Compound & Case & Method & Remark & Result \\
\hline
gaseous AgCl(CNMe) & CNMe: methyl isocyanide & PBE0-D3(BJ) & - & Ag-Cl distance (centre to ligand) 2.271 Å; Ag-C distance (centre to ligand) 2.009 Å; intrinsic atomic orbital charge on the central Ag 0.57 e; Bader charge on the central Ag 0.49 e \\
a-Al$_2$O$_3$ with a surface OH coverage of 7.2 per nm² & WCl5 adsorbed on a full inhibitor layer of bis(dimethylamino)dimethylsilane (bound by SiMe2(NMe2)2 + H* → SiC4H12N* + C2H7N; 1.8 per nm²), in-plane cell area 1.11 nm² & r2SCAN+rVV10 & it binds more strongly between the inhibitors; one patch of a glass that a learned potential made; the slab has a lower form & shortest distance from the molecule's Cl to the surface's H 2.45 Å; shortest distance from the molecule's W to an inhibitor's N 2.32 Å; height of the precursor's W above the undisturbed layer's top heavy atom 0.2 Å; net Bader charge of the adsorbed molecule -0.22 e \\
bare Mo(110) & C atom (bonded to H and 2 C, and to Mo of the surface; one of 2 alike) of intact adsorbed HfCp2Me2, coverage 0.89 per nm² & r2SCAN ΔSCF on r2SCAN+rVV10 geometries & its lab check passed, but had no case like this; partly dissociated, with a bond stretched by over 18%; at best metastable, as a reacted form is lower & core-level C 1s binding energy (from the Fermi level, calibrated to one measured line) 284.06 eV \\
magnesium-doped TiO$_2$ anatase with interstitial hydrogen (1 Mg in place of Ti and 2 H_int in 16 formula units) & most stable arrangement identified, P1 cell fully relaxed at 0 GPa, ideal anatase axis convention with a ≤ b & DFT-LDA & the same calculation in r2SCAN+rVV10 missed its lab check & soft-mode frequency along a 257 cm-1; soft-mode frequency along b 256 cm-1; soft-mode frequency along c 339 cm-1; soft-mode share of the ionic permittivity along a 0.25; soft-mode share of the ionic permittivity along b 0.21; soft-mode share of the ionic permittivity along c 0.64 \\